Computed values

Within HSE06 hybrid DFT, trigonal Co₃RhIr₂(112̄0) in P3m1, No. 156 (film thickness 5.3 Å) is found to have a calculated E_gap of 0.00 eV.

Rhenium substituting for titanium (Re_Ti) in ilmenite-type TiNiO₃ (substitution level 1/8) was studied in DFT (PBEsol) (remark: not the ground state; doubtful), where its unit cell dimension a equals 5.001 Å, its unit-cell parameter c equals 13.63 Å, its average distance from the dopant site to its 6 nearest neighbors equals 1.965 Å and its per-atom volume change ΔV/V_0 equals 0.566 %.

trigonal Cs₂Sb₂Al₂O₇(101̄0) in P3̄m1, No. 164 (film thickness 9.9 Å) was studied in PET-OMat-S (machine-learned potential), where its surface energy σ equals 0.92 J m⁻².

SrMg2Zn2O5 in C2/m was studied in DFT (PBEsol), where its effective mass of electrons equals 0.29 m_0.

tetragonal V₈N(100) in P4₂/mnm, No. 136 (film thickness 12.9 Å) was studied in r2SCAN meta-GGA, where its average nearest-neighbor distance equals 2.200 Å, its distance between the top and bottom atomic planes of the slab equals 11.49 Å and its minimum nearest-neighbour distance equals 1.880 Å.

A neutral Si-on-Co antisite (5-fold site) in Zr2Co3Si5 in C2/c (40-atom cell) was studied in DFT (PBEsol), where its DOS within ~0.4 eV of E_F equals 0.365 states/eV per atom, its total magnetization of the cell equals 0.000 Bohr magnetons and its largest local magnetic moment (spin contribution) equals 0.000 Bohr magnetons.

Within r2SCAN meta-GGA, aluminum substituting for copper (Al_Cu) in MoCuO₄-III (substitution level 1/4) (remark: not the ground state; doubtful) is found to have a ΔE_sub of -5.92 eV.

Within r2SCAN+SOC, nickel substituting for gold (Ni_Au) (9-fold site) in orthorhombic Au₄Mg₄Sr₃ in Immm, No. 71 (substitution level 1/12) is found to have a DOS within ~0.4 eV of E_F of 0.461 states/eV per atom.